Computed values

S-substitutional Mg in freestanding ML 2H-MoS2; hybrid DFT (HSE06) (remark: a lower bound, as the guest's own compounds aren't counted; not checked against measurements); formation energy E_f of the neutral defect in the Mo-rich limit, relative to hcp Mg 1.18 eV; formation energy E_f of the neutral defect in the S-rich limit, relative to hcp Mg 2.64 eV